Simulation summary

When the (100) surface of LaAgZn2 in Pnma (10.5 Å film) is calculated with r2SCAN+SOC, the electronic DOS in a window of about ±0.2 eV centered on the Fermi energy is 0.682 states/eV per atom. We ran DFT-r2SCAN on a (100) film of Cu1 Ga1 Ir1 Zn1 (about 10 Å thick) and found that its electronic DOS in a window of about ±0.2 eV centered on the Fermi energy is 0.315 states/eV per atom. We ran DFT-HSE06 on the (10-10) surface of La3PdSn3Ge2 in P-62m (19.8 Å film) (remark: doubtful: the cells may differ in a second way, such as a distortion that only some of them made, so their differences needn't come from the stated change) and found that its electronic DOS in a window of about ±0.2 eV centered on the Fermi energy is 0.326 states/eV per atom. When Ca1 La2 Mg1 (110) in P4/mmm (14.1 Å film) is calculated with WC, the electronic DOS in a window of about ±0.2 eV centered on the Fermi energy is 1.098 states/eV per atom. When Mg1 Mn1 P1 (100) in P4/nmm (7.4 Å film) is calculated with DFT-PBEsol, the electronic DOS in a window of about ±0.2 eV centered on the Fermi energy is 0.591 states/eV per atom, the spin polarisation near the Fermi level is 11.47 % and the largest local magnetic moment (spin contribution) is 2.300 Bohr magnetons. We ran PBEsol+SOC on Mn1 Ru1 Sn1 Ti1 in F-43m and found that its electronic DOS in a window of about ±0.2 eV centered on the Fermi energy is 0.742 states/eV per atom, its largest local magnetic moment (spin contribution) is 1.092 Bohr magnetons and its magnitude of the largest atomic orbital magnetic moment is 0.050 Bohr magnetons. We ran r2SCAN+rVV10 on the (101) surface of Ti5Fe4Ga in P4/mmm (5.7 Å film) and found that its electronic DOS in a window of about ±0.2 eV centered on the Fermi energy is 0.836 states/eV per atom. We ran DFT-r2SCAN on Co1 Fe2 Ni2 Pd1 (100) in C2/m (3.8 Å film) and found that its electronic DOS in a window of about ±0.2 eV centered on the Fermi energy is 0.920 states/eV per atom, its spin polarisation near the Fermi level is -66.64 % and its largest local magnetic moment (spin contribution) is 3.285 Bohr magnetons. When Hf1 Ru1 Si1 (010) in Pnma (4.0 Å film) is calculated with DFT-r2SCAN, the electronic DOS in a window of about ±0.2 eV centered on the Fermi energy is 0.952 states/eV per atom. When Ag3 Ba1 Y2 (110) in P4/mmm (7.9 Å film) is calculated with EV93, the electronic DOS in a window of about ±0.2 eV centered on the Fermi energy is 1.131 states/eV per atom. We ran r2SCAN+SOC on the (11-20) surface of ScCuIn in P63/mmc (9.0 Å film) and found that its electronic DOS in a window of about ±0.2 eV centered on the Fermi energy is 0.776 states/eV per atom. We ran DFT-PBEsol on the (100) surface of Au8InSn2 in C2/m (7.4 Å film) and found that its electronic DOS in a window of about ±0.2 eV centered on the Fermi energy is 0.390 states/eV per atom.